tetragonal Ba$_{8}$AuP$_{5}$ (I$\bar{4}$) by r2SCAN+rVV10 -> VB1–VB2 splitting 0.01 eV
Dy(SeO3)Cl (Pnma) by DFT (r2SCAN) -> VB1–VB2 splitting 0.00 eV
Ca2GeAs2 (P21/c) by DFT (r2SCAN) -> VB1–VB2 splitting 0.00 eV
monoclinic Tl$_{2}$BiScS$_{4}$ (P2/m) by r2SCAN+rVV10 -> VB1–VB2 splitting 1.07 eV
tetragonal SrHfN$_{2}$ (I$\bar{4}$2d) by DFT (r2SCAN) -> VB1–VB2 splitting 0.00 eV
orthorhombic LaMg$_{2}$VN$_{4}$ (Pmn2$_{1}$) by DFT (r2SCAN) -> VB1–VB2 splitting 0.00 eV
C9H11ClN2O (P-1) by r2SCAN+rVV10 -> VB1–VB2 splitting 0.73 eV
PdSiTe3 (C2/m) by r2SCAN+rVV10 -> VB1–VB2 splitting 0.17 eV
tetragonal Rb$_{2}$NaScBr$_{6}$ (I4/m) by r2SCAN+rVV10 -> VB1–VB2 splitting 0.00 eV
monoclinic Rb$_{3}$Nb$_{2}$S$_{11}$ (P2$_{1}$/c) by r2SCAN+rVV10 -> VB1–VB2 splitting 0.00 eV
orthorhombic LiH$_{2}$PO$_{4}$ (Pna2$_{1}$) by DFT (r2SCAN) -> VB1–VB2 splitting 0.00 eV
orthorhombic Li$_{2}$MgSiS$_{4}$ (Pmn2$_{1}$) by DFT (r2SCAN) -> VB1–VB2 splitting 0.10 eV